OH-terminated amorphous Al2O3 (7.2 OH nm⁻²), reaction [C5HF6O2]* + Mo(CO)6 → [C5HF6O2]Mo(CO)5* + CO at a full inhibitor layer of hexafluoroacetylacetone (enol) (bound by Hhfac + OH* → C5HO2F6* + H2O; 2.7 per nm²), supercell area 1.11 nm², p_gas = 10 Pa; transition-state theory on HSE06-D3(BJ)//r2SCAN+rVV10 (remark: not checked against measurements; from a constrained structure, not a true saddle; one patch of a glass that a learned potential made; the slab has a lower form; with estimated vibrations); log10 of the net rate per site in s⁻¹, ignoring competing reactions (150 °C) -19.9; log10 of the net rate per site in s⁻¹, ignoring competing reactions (250 °C) -16.2; log10 of the net rate per site in s⁻¹, ignoring competing reactions (350 °C) -13.6